Simulation summary

cubic rubidium gallium hydride (RbGaH₄) [F4̄3m, No. 216], +0.5% biaxial strain in the (111) plane by HSE06+BSE -> binding energy of the lowest direct exciton 1.312 eV, energy of the lowest bright exciton 5.076 eV, refractive index at 589 nm with excitons 1.839
monoclinic BaGeAs₂O₈ [C2/m, No. 12], +1% biaxial strain in the (001) plane, other dimensions held by HSE06+BSE -> binding energy of the lowest direct exciton 0.775 eV, energy of the lowest bright exciton 4.390 eV, refractive index at 589 nm with excitons 1.848
monoclinic calcium tungsten oxide (CaWO₄) [P2/c, No. 13] by HSE06+BSE -> binding energy of the lowest direct exciton 1.402 eV, energy of the lowest bright exciton 4.143 eV, refractive index at 589 nm with excitons 2.139 [observed: CaWO4 (scheelite, I41/a): refractive index = 1.918 (at 589 nm)]
trigonal scandium aluminum fluoride (Sc₂AlF₉) [P3̄m1, No. 164] by G0W0+BSE -> binding energy of the lowest direct exciton 2.792 eV, energy of the lowest bright exciton 9.455 eV